formula & space group & case & method & surface energy [J/m²] \\
\hline
BaRuIrGe2 & I-4m2 & (100) surface, 4.3 Å film & DFT (PBEsol) & 1.49 \\